Relaxed structures from a DFT study of CH3F adsorbed on Al/Cu-terminated η2-CuAl(001) (axes b < c < a)

They can include metastable forms and reference structures, such as a clean host or a free molecule. Learned potentials proposed many of the starting structures, and made any amorphous part.

A slab (Al60CCu55FH3), relaxed in rev-vdW-DF2 with the first 80 atoms held:
120
Lattice="11.861 0 0 -5.7262 10.3872 0 0 0 27.5" pbc="T T F"
Al 3.222 1.439 6
Cu 5.719 1.651 6.026
Al -0.295 3.516 6
Cu 2.202 3.728 6.026
Al 8.048 5.594 6
Cu -1.315 5.806 6.026
Al 4.531 7.671 6
Cu 7.028 7.883 6.026
Al 1.013 9.749 6
Cu 3.511 9.961 6.026
Al 8.217 1.863 6.053
Al 4.699 3.94 6.053
Al 1.182 6.018 6.053
Al -2.335 8.095 6.053
Al 6.008 10.173 6.053
Cu 1.074 1.818 7.314
Cu 9.417 3.895 7.314
Cu 5.9 5.973 7.314
Cu 2.382 8.05 7.314
Cu -1.135 10.128 7.314
Cu 10.333 1.429 7.399
Cu 6.815 3.507 7.399
Cu 3.298 5.584 7.399
Cu -0.219 7.662 7.399
Cu -3.737 9.739 7.399
Al 5.745 1.694 8.638
Al 2.228 3.772 8.638
Al -1.29 5.849 8.638
Al 7.054 7.926 8.638
Al 3.536 10.004 8.638
Al 2.954 0.985 8.86
Al -0.563 3.063 8.86
Al 7.78 5.14 8.86
Al 4.263 7.217 8.86
Al 0.745 9.295 8.86
Al 0.163 0.276 9.083
Al 8.507 2.353 9.083
Al 4.989 4.431 9.083
Al 1.472 6.508 9.083
Al -2.046 8.586 9.083
Cu 7.436 0.541 10.321
Cu 3.919 2.618 10.321
Cu 0.401 4.696 10.321
Cu -3.116 6.773 10.321
Cu 5.227 8.851 10.321
Cu 4.834 0.152 10.406
Cu 1.317 2.229 10.406
Cu -2.201 4.307 10.406
Cu 6.143 6.384 10.406
Cu 2.625 8.462 10.406
Al 9.552 0.107 11.668
Cu 0.189 0.319 11.694
Al 2.686 0.531 11.72
Al 6.035 2.185 11.668
Cu 8.532 2.397 11.694
Al -0.832 2.608 11.72
Al 2.517 4.262 11.668
Cu 5.015 4.474 11.694
Al 7.512 4.686 11.72
Al -1 6.34 11.668
Cu 1.497 6.551 11.694
Al 3.995 6.763 11.72
Al -4.518 8.417 11.668
Cu -2.02 8.629 11.694
Al 0.477 8.841 11.72
Cu 7.404 0.486 12.982
Cu 3.886 2.564 12.982
Cu 0.369 4.641 12.982
Cu -3.148 6.718 12.982
Cu 5.195 8.796 12.982
Cu 4.802 0.097 13.067
Cu 1.284 2.175 13.067
Cu -2.233 4.252 13.067
Cu 6.111 6.33 13.067
Cu 2.593 8.407 13.067
Al 0.214 0.362 14.305
Al 8.557 2.44 14.305
Al 5.04 4.517 14.305
Al 1.523 6.595 14.305
Al -1.995 8.672 14.305
Al 5.787 1.759 14.535
Al 2.267 3.837 14.54
Al -1.25 5.917 14.536
Al 7.088 7.995 14.537
Al 3.575 10.067 14.539
Al 0.763 9.35 14.747
Al 2.987 1.041 14.761
Al -0.532 3.119 14.766
Al 7.814 5.193 14.758
Al 4.304 7.263 14.754
Cu 10.251 1.294 16.077
Cu 6.738 3.375 16.071
Cu 3.218 5.456 16.075
Cu -0.294 7.527 16.074
Cu -3.811 9.604 16.071
Cu 7.709 0.981 16.186
Cu 4.187 3.065 16.186
Cu 0.668 5.147 16.191
Cu -2.854 7.22 16.183
Cu 5.482 9.309 16.201
Al 0.617 1.035 17.064
Al 8.939 3.088 17.112
Al 5.419 5.164 17.116
Al 1.912 7.252 17.135
Al -1.611 9.316 17.117
Cu 0.845 9.461 17.249
Cu 3.063 1.153 17.271
Al 5.536 1.315 17.317
Cu -0.463 3.234 17.279
Al 2.015 3.406 17.327
Cu 7.877 5.307 17.267
Al -1.513 5.476 17.316
Cu 4.36 7.39 17.259
Al 6.825 7.551 17.312
Al 3.319 9.651 17.385
F 3.572 10.267 19.386
H 5.384 9.408 19.841
H 11.036 0.837 19.903
C 4.803 10.284 20.15
H 4.497 10.238 21.2

A slab (Al60CCu55FH3), relaxed in rev-vdW-DF2 with the first 80 atoms held:
120
Lattice="11.861 0 0 -5.7262 10.3872 0 0 0 27.5" pbc="T T F"
Al 3.222 1.439 6
Cu 5.719 1.651 6.026
Al -0.295 3.516 6
Cu 2.202 3.728 6.026
Al 8.048 5.594 6
Cu -1.315 5.806 6.026
Al 4.531 7.671 6
Cu 7.028 7.883 6.026
Al 1.013 9.749 6
Cu 3.511 9.961 6.026
Al 8.217 1.863 6.053
Al 4.699 3.94 6.053
Al 1.182 6.018 6.053
Al -2.335 8.095 6.053
Al 6.008 10.173 6.053
Cu 1.074 1.818 7.314
Cu 9.417 3.895 7.314
Cu 5.9 5.973 7.314
Cu 2.382 8.05 7.314
Cu -1.135 10.128 7.314
Cu 10.333 1.429 7.399
Cu 6.815 3.507 7.399
Cu 3.298 5.584 7.399
Cu -0.219 7.662 7.399
Cu -3.737 9.739 7.399
Al 5.745 1.694 8.638
Al 2.228 3.772 8.638
Al -1.29 5.849 8.638
Al 7.054 7.926 8.638
Al 3.536 10.004 8.638
Al 2.954 0.985 8.86
Al -0.563 3.063 8.86
Al 7.78 5.14 8.86
Al 4.263 7.217 8.86
Al 0.745 9.295 8.86
Al 0.163 0.276 9.083
Al 8.507 2.353 9.083
Al 4.989 4.431 9.083
Al 1.472 6.508 9.083
Al -2.046 8.586 9.083
Cu 7.436 0.541 10.321
Cu 3.919 2.618 10.321
Cu 0.401 4.696 10.321
Cu -3.116 6.773 10.321
Cu 5.227 8.851 10.321
Cu 4.834 0.152 10.406
Cu 1.317 2.229 10.406
Cu -2.201 4.307 10.406
Cu 6.143 6.384 10.406
Cu 2.625 8.462 10.406
Al 9.552 0.107 11.668
Cu 0.189 0.319 11.694
Al 2.686 0.531 11.72
Al 6.035 2.185 11.668
Cu 8.532 2.397 11.694
Al -0.832 2.608 11.72
Al 2.517 4.262 11.668
Cu 5.015 4.474 11.694
Al 7.512 4.686 11.72
Al -1 6.34 11.668
Cu 1.497 6.551 11.694
Al 3.995 6.763 11.72
Al -4.518 8.417 11.668
Cu -2.02 8.629 11.694
Al 0.477 8.841 11.72
Cu 7.404 0.486 12.982
Cu 3.886 2.564 12.982
Cu 0.369 4.641 12.982
Cu -3.148 6.718 12.982
Cu 5.195 8.796 12.982
Cu 4.802 0.097 13.067
Cu 1.284 2.175 13.067
Cu -2.233 4.252 13.067
Cu 6.111 6.33 13.067
Cu 2.593 8.407 13.067
Al 0.214 0.362 14.305
Al 8.557 2.44 14.305
Al 5.04 4.517 14.305
Al 1.523 6.595 14.305
Al -1.995 8.672 14.305
Al 5.782 1.76 14.532
Al 2.265 3.834 14.535
Al -1.251 5.914 14.531
Al 7.097 7.995 14.532
Al 3.579 10.078 14.527
Al 2.985 1.031 14.748
Al -0.538 3.112 14.754
Al 7.811 5.194 14.76
Al 4.293 7.273 14.765
Al 0.779 9.347 14.761
Cu 10.271 1.281 16.091
Cu 6.735 3.37 16.072
Cu 3.217 5.446 16.076
Cu -0.302 7.524 16.072
Cu -3.833 9.613 16.085
Cu 7.695 0.983 16.178
Cu 4.178 3.062 16.179
Cu 0.662 5.132 16.174
Cu -2.855 7.214 16.181
Cu 5.486 9.285 16.164
Al 8.94 3.076 17.106
Al 5.418 5.154 17.12
Al 1.894 7.225 17.121
Al -1.627 9.308 17.118
Cu 3.048 1.143 17.245
Al 0.564 0.942 17.277
Al 5.515 1.311 17.307
Cu -0.468 3.215 17.257
Al 1.983 3.357 17.296
Cu 7.878 5.298 17.268
Al -1.511 5.462 17.308
Cu 4.358 7.375 17.277
Al 6.828 7.543 17.307
Cu 0.832 9.453 17.268
Al 3.299 9.607 17.279
F 0.342 0.358 19.306
H -0.946 1.825 19.942
H 10.307 0.116 20.045
C 11.158 0.789 20.205
H -0.283 0.697 21.211

A slab (Al60CCu55FH3), relaxed in rev-vdW-DF2 with the first 80 atoms held:
120
Lattice="11.861 0 0 -5.7262 10.3872 0 0 0 27.5" pbc="T T F"
Al 3.222 1.439 6
Cu 5.719 1.651 6.026
Al -0.295 3.516 6
Cu 2.202 3.728 6.026
Al 8.048 5.594 6
Cu -1.315 5.806 6.026
Al 4.531 7.671 6
Cu 7.028 7.883 6.026
Al 1.013 9.749 6
Cu 3.511 9.961 6.026
Al 8.217 1.863 6.053
Al 4.699 3.94 6.053
Al 1.182 6.018 6.053
Al -2.335 8.095 6.053
Al 6.008 10.173 6.053
Cu 1.074 1.818 7.314
Cu 9.417 3.895 7.314
Cu 5.9 5.973 7.314
Cu 2.382 8.05 7.314
Cu -1.135 10.128 7.314
Cu 10.333 1.429 7.399
Cu 6.815 3.507 7.399
Cu 3.298 5.584 7.399
Cu -0.219 7.662 7.399
Cu -3.737 9.739 7.399
Al 5.745 1.694 8.638
Al 2.228 3.772 8.638
Al -1.29 5.849 8.638
Al 7.054 7.926 8.638
Al 3.536 10.004 8.638
Al 2.954 0.985 8.86
Al -0.563 3.063 8.86
Al 7.78 5.14 8.86
Al 4.263 7.217 8.86
Al 0.745 9.295 8.86
Al 0.163 0.276 9.083
Al 8.507 2.353 9.083
Al 4.989 4.431 9.083
Al 1.472 6.508 9.083
Al -2.046 8.586 9.083
Cu 7.436 0.541 10.321
Cu 3.919 2.618 10.321
Cu 0.401 4.696 10.321
Cu -3.116 6.773 10.321
Cu 5.227 8.851 10.321
Cu 4.834 0.152 10.406
Cu 1.317 2.229 10.406
Cu -2.201 4.307 10.406
Cu 6.143 6.384 10.406
Cu 2.625 8.462 10.406
Al 9.552 0.107 11.668
Cu 0.189 0.319 11.694
Al 2.686 0.531 11.72
Al 6.035 2.185 11.668
Cu 8.532 2.397 11.694
Al -0.832 2.608 11.72
Al 2.517 4.262 11.668
Cu 5.015 4.474 11.694
Al 7.512 4.686 11.72
Al -1 6.34 11.668
Cu 1.497 6.551 11.694
Al 3.995 6.763 11.72
Al -4.518 8.417 11.668
Cu -2.02 8.629 11.694
Al 0.477 8.841 11.72
Cu 7.404 0.486 12.982
Cu 3.886 2.564 12.982
Cu 0.369 4.641 12.982
Cu -3.148 6.718 12.982
Cu 5.195 8.796 12.982
Cu 4.802 0.097 13.067
Cu 1.284 2.175 13.067
Cu -2.233 4.252 13.067
Cu 6.111 6.33 13.067
Cu 2.593 8.407 13.067
Al 0.214 0.362 14.305
Al 8.557 2.44 14.305
Al 5.04 4.517 14.305
Al 1.523 6.595 14.305
Al -1.995 8.672 14.305
Al 5.785 1.762 14.53
Al 2.268 3.836 14.537
Al -1.25 5.915 14.537
Al 7.092 7.994 14.537
Al 3.573 10.07 14.537
Al 2.973 1.041 14.751
Al -0.533 3.118 14.76
Al 7.812 5.195 14.763
Al 4.297 7.27 14.76
Al 0.785 9.338 14.751
Cu 10.256 1.296 16.072
Cu 6.735 3.37 16.074
Cu 3.219 5.452 16.072
Cu -0.3 7.531 16.074
Cu -3.812 9.605 16.074
Cu 7.692 0.99 16.184
Cu 4.189 3.059 16.185
Cu 0.668 5.14 16.187
Cu -2.85 7.224 16.191
Cu 5.488 9.298 16.187
Al 0.598 1.006 17.116
Al 8.941 3.085 17.111
Al 5.42 5.164 17.111
Al 1.901 7.242 17.116
Al -1.605 9.332 17.13
Cu 3.057 1.151 17.258
Cu -0.462 3.226 17.269
Al 2.015 3.39 17.32
Cu 7.878 5.306 17.271
Al -1.511 5.47 17.314
Cu 4.357 7.385 17.269
Al 6.829 7.55 17.314
Cu 0.841 9.465 17.257
Al 3.305 9.633 17.32
Al 5.54 1.347 17.363
F 5.911 1.958 19.354
H 5.907 0.179 20.377
H 4.358 1.126 20.406
C 5.451 1.17 20.477
H 5.795 1.705 21.367

A slab (Al60CCu55FH3), relaxed in rev-vdW-DF2 with the first 80 atoms held:
120
Lattice="11.861 0 0 -5.7262 10.3872 0 0 0 27.5" pbc="T T F"
Al 3.222 1.439 6
Cu 5.719 1.651 6.026
Al -0.295 3.516 6
Cu 2.202 3.728 6.026
Al 8.048 5.594 6
Cu -1.315 5.806 6.026
Al 4.531 7.671 6
Cu 7.028 7.883 6.026
Al 1.013 9.749 6
Cu 3.511 9.961 6.026
Al 8.217 1.863 6.053
Al 4.699 3.94 6.053
Al 1.182 6.018 6.053
Al -2.335 8.095 6.053
Al 6.008 10.173 6.053
Cu 1.074 1.818 7.314
Cu 9.417 3.895 7.314
Cu 5.9 5.973 7.314
Cu 2.382 8.05 7.314
Cu -1.135 10.128 7.314
Cu 10.333 1.429 7.399
Cu 6.815 3.507 7.399
Cu 3.298 5.584 7.399
Cu -0.219 7.662 7.399
Cu -3.737 9.739 7.399
Al 5.745 1.694 8.638
Al 2.228 3.772 8.638
Al -1.29 5.849 8.638
Al 7.054 7.926 8.638
Al 3.536 10.004 8.638
Al 2.954 0.985 8.86
Al -0.563 3.063 8.86
Al 7.78 5.14 8.86
Al 4.263 7.217 8.86
Al 0.745 9.295 8.86
Al 0.163 0.276 9.083
Al 8.507 2.353 9.083
Al 4.989 4.431 9.083
Al 1.472 6.508 9.083
Al -2.046 8.586 9.083
Cu 7.436 0.541 10.321
Cu 3.919 2.618 10.321
Cu 0.401 4.696 10.321
Cu -3.116 6.773 10.321
Cu 5.227 8.851 10.321
Cu 4.834 0.152 10.406
Cu 1.317 2.229 10.406
Cu -2.201 4.307 10.406
Cu 6.143 6.384 10.406
Cu 2.625 8.462 10.406
Al 9.552 0.107 11.668
Cu 0.189 0.319 11.694
Al 2.686 0.531 11.72
Al 6.035 2.185 11.668
Cu 8.532 2.397 11.694
Al -0.832 2.608 11.72
Al 2.517 4.262 11.668
Cu 5.015 4.474 11.694
Al 7.512 4.686 11.72
Al -1 6.34 11.668
Cu 1.497 6.551 11.694
Al 3.995 6.763 11.72
Al -4.518 8.417 11.668
Cu -2.02 8.629 11.694
Al 0.477 8.841 11.72
Cu 7.404 0.486 12.982
Cu 3.886 2.564 12.982
Cu 0.369 4.641 12.982
Cu -3.148 6.718 12.982
Cu 5.195 8.796 12.982
Cu 4.802 0.097 13.067
Cu 1.284 2.175 13.067
Cu -2.233 4.252 13.067
Cu 6.111 6.33 13.067
Cu 2.593 8.407 13.067
Al 0.214 0.362 14.305
Al 8.557 2.44 14.305
Al 5.04 4.517 14.305
Al 1.523 6.595 14.305
Al -1.995 8.672 14.305
Al 5.785 1.758 14.532
Al 2.272 3.844 14.527
Al -1.251 5.92 14.532
Al 7.092 7.992 14.53
Al 3.573 10.067 14.535
Al 0.771 9.344 14.749
Al 2.983 1.04 14.761
Al -0.529 3.116 14.765
Al 7.813 5.193 14.76
Al 4.293 7.264 14.753
Cu 10.251 1.292 16.076
Cu 6.734 3.371 16.072
Cu 3.198 5.459 16.091
Cu -0.284 7.517 16.085
Cu -3.817 9.6 16.072
Cu 7.699 0.982 16.179
Cu 4.18 3.059 16.178
Cu 0.657 5.132 16.164
Cu -2.856 7.215 16.18
Cu 5.483 9.291 16.174
Al 0.587 0.993 17.121
Al 8.933 3.078 17.12
Al 5.412 5.159 17.107
Al -1.616 9.302 17.118
Cu 0.838 9.454 17.245
Cu 3.051 1.139 17.269
Al 5.52 1.308 17.307
Cu -0.471 3.222 17.277
Al 1.995 3.374 17.282
Cu 7.872 5.302 17.268
Al -1.517 5.467 17.307
Al 1.861 7.181 17.277
Cu 4.351 7.376 17.256
Al 6.822 7.546 17.308
Al 3.291 9.59 17.296
F 1.461 6.702 19.306
H 2.26 4.965 20.043
H 3.38 6.394 19.969
C 2.371 6.043 20.214
H 2.052 6.34 21.218

A slab (Al60CCu55FH3), relaxed in rev-vdW-DF2 with the first 80 atoms held:
120
Lattice="11.861 0 0 -5.7262 10.3872 0 0 0 27.5" pbc="T T F"
Al 3.222 1.439 6
Cu 5.719 1.651 6.026
Al -0.295 3.516 6
Cu 2.202 3.728 6.026
Al 8.048 5.594 6
Cu -1.315 5.806 6.026
Al 4.531 7.671 6
Cu 7.028 7.883 6.026
Al 1.013 9.749 6
Cu 3.511 9.961 6.026
Al 8.217 1.863 6.053
Al 4.699 3.94 6.053
Al 1.182 6.018 6.053
Al -2.335 8.095 6.053
Al 6.008 10.173 6.053
Cu 1.074 1.818 7.314
Cu 9.417 3.895 7.314
Cu 5.9 5.973 7.314
Cu 2.382 8.05 7.314
Cu -1.135 10.128 7.314
Cu 10.333 1.429 7.399
Cu 6.815 3.507 7.399
Cu 3.298 5.584 7.399
Cu -0.219 7.662 7.399
Cu -3.737 9.739 7.399
Al 5.745 1.694 8.638
Al 2.228 3.772 8.638
Al -1.29 5.849 8.638
Al 7.054 7.926 8.638
Al 3.536 10.004 8.638
Al 2.954 0.985 8.86
Al -0.563 3.063 8.86
Al 7.78 5.14 8.86
Al 4.263 7.217 8.86
Al 0.745 9.295 8.86
Al 0.163 0.276 9.083
Al 8.507 2.353 9.083
Al 4.989 4.431 9.083
Al 1.472 6.508 9.083
Al -2.046 8.586 9.083
Cu 7.436 0.541 10.321
Cu 3.919 2.618 10.321
Cu 0.401 4.696 10.321
Cu -3.116 6.773 10.321
Cu 5.227 8.851 10.321
Cu 4.834 0.152 10.406
Cu 1.317 2.229 10.406
Cu -2.201 4.307 10.406
Cu 6.143 6.384 10.406
Cu 2.625 8.462 10.406
Al 9.552 0.107 11.668
Cu 0.189 0.319 11.694
Al 2.686 0.531 11.72
Al 6.035 2.185 11.668
Cu 8.532 2.397 11.694
Al -0.832 2.608 11.72
Al 2.517 4.262 11.668
Cu 5.015 4.474 11.694
Al 7.512 4.686 11.72
Al -1 6.34 11.668
Cu 1.497 6.551 11.694
Al 3.995 6.763 11.72
Al -4.518 8.417 11.668
Cu -2.02 8.629 11.694
Al 0.477 8.841 11.72
Cu 7.404 0.486 12.982
Cu 3.886 2.564 12.982
Cu 0.369 4.641 12.982
Cu -3.148 6.718 12.982
Cu 5.195 8.796 12.982
Cu 4.802 0.097 13.067
Cu 1.284 2.175 13.067
Cu -2.233 4.252 13.067
Cu 6.111 6.33 13.067
Cu 2.593 8.407 13.067
Al 0.214 0.362 14.305
Al 8.557 2.44 14.305
Al 5.04 4.517 14.305
Al 1.523 6.595 14.305
Al -1.995 8.672 14.305
Al 5.788 1.757 14.537
Al 2.268 3.839 14.536
Al -1.252 5.915 14.541
Al 7.09 7.995 14.536
Al 3.573 10.068 14.54
Al 4.302 7.26 14.747
Al 2.984 1.041 14.759
Al -0.528 3.118 14.765
Al 7.813 5.196 14.761
Al 0.765 9.353 14.754
Cu 10.255 1.293 16.077
Cu 6.733 3.377 16.071
Cu 3.217 5.454 16.075
Cu -0.293 7.53 16.075
Cu -3.815 9.607 16.071
Cu 7.715 0.985 16.202
Cu 4.184 3.064 16.184
Cu 0.668 5.148 16.191
Cu -2.854 7.224 16.186
Cu 5.481 9.302 16.186
Al 0.598 1.01 17.112
Al 8.953 3.119 17.061
Al 5.419 5.165 17.117
Al 1.912 7.253 17.134
Al -1.611 9.317 17.115
Cu 4.36 7.385 17.249
Cu 3.054 1.15 17.267
Al 5.527 1.313 17.313
Cu -0.461 3.233 17.278
Al 2.009 3.396 17.317
Cu 7.875 5.317 17.271
Al -1.506 5.487 17.328
Al 6.823 7.561 17.317
Cu 0.85 9.464 17.26
Al 3.333 9.644 17.387
F 3.758 10.166 19.385
H 7.905 1.023 19.815
H 9.566 1.763 19.895
C 8.944 0.893 20.138
H 9.024 0.602 21.19
